## Zn₁₅Pt₂Zr₂ in R3̄m, #166
r2SCAN results
Drude plasma frequency: 3.33 eV
rms Fermi velocity ⟨v_F²⟩^(1/2): 4.56 ×10⁵ m/s
bulk resistivity × electron mean free path: 22.8 ×10⁻¹⁶ Ω m²
ω_p,min: 3.18 eV
Drude plasma energy (maximum over directions): 3.62 eV
figure of merit ρλ along the optimal transport axis: 20.3 ×10⁻¹⁶ Ω m²

## Y3RhCu3 in C2/m
r2SCAN results
Drude plasma frequency: 3.16 eV
rms Fermi velocity ⟨v_F²⟩^(1/2): 3.51 ×10⁵ m/s
bulk resistivity × electron mean free path: 18.6 ×10⁻¹⁶ Ω m²
ω_p,min: 2.45 eV
Drude plasma energy (maximum over directions): 3.76 eV
figure of merit ρλ along the optimal transport axis: 13.3 ×10⁻¹⁶ Ω m²

## La3Zn2Si3 in Cmcm
r2SCAN results
Drude plasma frequency: 2.44 eV
rms Fermi velocity ⟨v_F²⟩^(1/2): 2.73 ×10⁵ m/s
bulk resistivity × electron mean free path: 24.3 ×10⁻¹⁶ Ω m²
ω_p,min: 1.95 eV
Drude plasma energy (maximum over directions): 2.65 eV
figure of merit ρλ along the optimal transport axis: 20.4 ×10⁻¹⁶ Ω m²

## GaIr₃La₂ in R3̄m, #166
r2SCAN results
Drude plasma frequency: 3.63 eV
rms Fermi velocity ⟨v_F²⟩^(1/2): 5.07 ×10⁵ m/s
bulk resistivity × electron mean free path: 20.4 ×10⁻¹⁶ Ω m²
ω_p,min: 3.56 eV
Drude plasma energy (maximum over directions): 3.67 eV
figure of merit ρλ along the optimal transport axis: 20.0 ×10⁻¹⁶ Ω m²

## Al₇Ag₁₂Sc₂ in P3̄, #147
r2SCAN results
Drude plasma frequency: 3.41 eV
rms Fermi velocity ⟨v_F²⟩^(1/2): 4.67 ×10⁵ m/s
bulk resistivity × electron mean free path: 21.0 ×10⁻¹⁶ Ω m²
ω_p,min: 3.25 eV
Drude plasma energy (maximum over directions): 3.69 eV
figure of merit ρλ along the optimal transport axis: 18.0 ×10⁻¹⁶ Ω m²

## La2YRu in Cmcm
r2SCAN results
Drude plasma frequency: 2.83 eV
rms Fermi velocity ⟨v_F²⟩^(1/2): 3.65 ×10⁵ m/s
bulk resistivity × electron mean free path: 23.8 ×10⁻¹⁶ Ω m²
ω_p,min: 1.88 eV
Drude plasma energy (maximum over directions): 3.62 eV
figure of merit ρλ along the optimal transport axis: 15.5 ×10⁻¹⁶ Ω m²

## InPt₉Hf₂ in P4/mmm, #123
r2SCAN results
Drude plasma frequency: 2.76 eV
rms Fermi velocity ⟨v_F²⟩^(1/2): 3.69 ×10⁵ m/s
bulk resistivity × electron mean free path: 26.6 ×10⁻¹⁶ Ω m²
ω_p,min: 2.37 eV
Drude plasma energy (maximum over directions): 2.93 eV
figure of merit ρλ along the optimal transport axis: 24.0 ×10⁻¹⁶ Ω m²

## Ru₅NbSc₄ in P4/mmm, #123
r2SCAN results
Drude plasma frequency: 5.67 eV
rms Fermi velocity ⟨v_F²⟩^(1/2): 6.46 ×10⁵ m/s
bulk resistivity × electron mean free path: 10.6 ×10⁻¹⁶ Ω m²
ω_p,min: 4.57 eV
Drude plasma energy (maximum over directions): 6.15 eV
figure of merit ρλ along the optimal transport axis: 9.30 ×10⁻¹⁶ Ω m²

## MgCu2Ga3 in Immm
r2SCAN results
Drude plasma frequency: 6.05 eV
rms Fermi velocity ⟨v_F²⟩^(1/2): 8.70 ×10⁵ m/s
bulk resistivity × electron mean free path: 12.4 ×10⁻¹⁶ Ω m²
ω_p,min: 5.18 eV
Drude plasma energy (maximum over directions): 7.14 eV
figure of merit ρλ along the optimal transport axis: 9.28 ×10⁻¹⁶ Ω m²

## AgMgDy in P6̄2m, #189
r2SCAN results
Drude plasma frequency: 3.76 eV
rms Fermi velocity ⟨v_F²⟩^(1/2): 4.17 ×10⁵ m/s
bulk resistivity × electron mean free path: 15.9 ×10⁻¹⁶ Ω m²
ω_p,min: 3.05 eV
Drude plasma energy (maximum over directions): 4.87 eV
figure of merit ρλ along the optimal transport axis: 9.09 ×10⁻¹⁶ Ω m²

## RhCo₅Zr₆ in Cmmm, #65
r2SCAN results
Drude plasma frequency: 3.91 eV
rms Fermi velocity ⟨v_F²⟩^(1/2): 4.17 ×10⁵ m/s
bulk resistivity × electron mean free path: 14.4 ×10⁻¹⁶ Ω m²
ω_p,min: 3.78 eV
Drude plasma energy (maximum over directions): 4.03 eV
figure of merit ρλ along the optimal transport axis: 13.5 ×10⁻¹⁶ Ω m²

## GdIrBN in P4/nmm
r2SCAN results
Drude plasma frequency: 2.61 eV
rms Fermi velocity ⟨v_F²⟩^(1/2): 5.07 ×10⁵ m/s
bulk resistivity × electron mean free path: 38.7 ×10⁻¹⁶ Ω m²
ω_p,min: 1.68 eV
Drude plasma energy (maximum over directions): 2.97 eV
figure of merit ρλ along the optimal transport axis: 29.9 ×10⁻¹⁶ Ω m²